Relaxed structures from a DFT study of the aqueous cleavage of the Si-N bond of Si(NH2)(OH)2-NH2 (a cluster model of silicon nitride) by H3PO4 with H3O⁺; 3 further explicit waters, its parts already together

They can include metastable forms and fragments. Learned potentials proposed many of the starting structures.

The reactants' complex (18 H, 2 N, 10 O, 1 P and 1 Si atoms, charge +1, singlet), relaxed in B3LYP-D4 in a continuum of water:
32
pbc="F F F"
N 1.268 -2.634 0.221
Si 1.328 -0.844 0.091
O 0.63 -0.475 -1.297
O 2.829 -0.408 0.399
N 0.27 -0.239 1.426
O 0.515 2.432 0.728
P -0.313 2.723 -0.503
O -1.857 2.542 -0.165
O -0.23 4.264 -0.909
O 0.067 1.946 -1.739
O 3.194 2.128 0.701
O -2.412 0.039 0.566
O -1.282 -3.563 0.029
O -2 -1.499 -1.636
H 1.78 -3.091 -0.548
H 1.691 -2.987 1.092
H 0.417 0.515 -1.534
H 3.068 0.58 0.498
H -0.753 -0.386 1.258
H 0.369 0.81 1.435
H 0.266 -3.019 0.183
H -2.106 1.614 0.129
H -0.386 4.885 -0.177
H 0.505 -0.592 2.362
H 2.236 2.393 0.679
H 3.6 2.558 -0.068
H -3.232 -0.129 1.054
H -2.45 -0.519 -0.25
H -1.683 -2.908 -0.591
H -1.78 -3.472 0.856
H -2.455 -1.499 -2.492
H -1.095 -1.162 -1.799

The products' complex (18 H, 2 N, 10 O, 1 P and 1 Si atoms, charge +1, singlet), relaxed in B3LYP-D4 in a continuum of water:
32
pbc="F F F"
N -2.929 0.802 0.729
Si -1.842 -0.642 0.015
O -3.162 -1.63 0.193
O -1.686 0.289 -1.369
N 0.83 1.861 1.758
O -0.857 -1.978 -0.688
P 0.656 -2.304 -0.736
O 1.315 -2.014 0.578
O 0.767 -3.82 -1.19
O 1.318 -1.603 -1.957
O 0.072 2.412 -1.668
O 2.223 0.727 -1.631
O 2.915 0.151 0.969
O -0.808 -0.38 1.296
H -3.25 0.605 1.682
H -3.767 0.969 0.163
H -3.023 -2.549 -0.079
H -1.265 -0.169 -2.112
H 0.712 2.63 1.09
H 1.727 1.362 1.567
H -2.419 1.69 0.768
H -0.018 -0.965 1.312
H 0.323 -4.456 -0.601
H 0.825 2.235 2.712
H 1.669 -0.625 -1.821
H -0.047 3.156 -1.059
H 1.488 1.39 -1.592
H 2.589 0.675 -0.717
H 2.434 -0.711 0.888
H 3.794 -0.05 1.322
H -0.648 1.776 -1.458
H 0.063 1.165 1.635

An intermediate (18 H, 2 N, 10 O, 1 P and 1 Si atoms, charge +1, singlet), relaxed in B3LYP-D4 in a continuum of water:
32
pbc="F F F"
N -1.395 0.657 -1.184
Si 0.264 -0.33 -1.066
O 1.009 1.03 -1.675
O -0.26 -1.572 -1.985
N 1.97 -1.224 -0.834
O -1.533 -0.552 2.566
P -0.307 0.06 2.009
O -0.47 1.62 1.883
O 0.955 -0.245 2.89
O 0.059 -0.474 0.59
O 3.04 0.466 1.479
O -3.322 -0.932 0.452
O 1.577 2.658 0.584
O -2.872 -2.221 -1.951
H -1.68 0.816 -2.156
H -1.318 1.584 -0.753
H 1.931 0.966 -1.969
H -1.231 -1.78 -2.054
H 1.833 -2.169 -0.463
H 2.565 -0.725 -0.154
H -2.178 0.179 -0.706
H 0.299 2.11 1.453
H 1.83 -0.004 2.435
H 2.508 -1.33 -1.701
H 2.736 1.355 1.187
H 3.898 0.601 1.911
H -2.767 -0.859 1.263
H -4.195 -0.591 0.697
H 1.742 3.613 0.554
H 1.393 2.374 -0.336
H -3.115 -1.896 -1.054
H -2.967 -3.185 -1.91
